Calculated properties

crystal & system & method & remark & equilibrium charge state q for EF at the monoclinic HfO2 CBM [e] \\
\hline
an O vacancy near the interface of monoclinic HfO2(001) on amorphous SiO2 & 0.7 Å into the monoclinic HfO2 from interface 1 & HISS & one site in one model; shallow levels aren't counted; the defect moves or rebonds away from this site; its rebonding leaves an atom further out short of a bond & -2 \\